DFT results

When Mg2ScAu (No. 99) is calculated with GGA-PBEsol, the E_f is -0.41 eV atom⁻¹.